First-principles data

Formula & Case & Functional & Remark & Ead (negative values indicate attraction to the surface) [eV] \\
\hline
SiH3(NMe2) adsorbed on bare GaAs(110) & coverage 0.74 per nm², intact & ωB97M-V//r²SCAN+rVV10 & the same calculation in r2SCAN+rVV10 missed its lab check & -1.08 \\